Calculated properties

formula & space group & functional & formation energy [eV/atom] \\
\hline
CsClF & I4/mmm & PBEsol & -1.9 \\
CaMg5AlGa & C2/c & PBEsol & -0.1 \\